| Formula | Symmetry | Theory | abs(mean α_L − 17 × 10⁻⁶/K) at 300 K (HSE06) [×10⁻⁶ K⁻¹] |
|---|---|---|---|
| KAlTe₂ | I4/mcm, No. 140 | derived from first-order quasi-harmonic phonons in HSE06 (with r²SCAN's k-mesh correction) | 13.21 |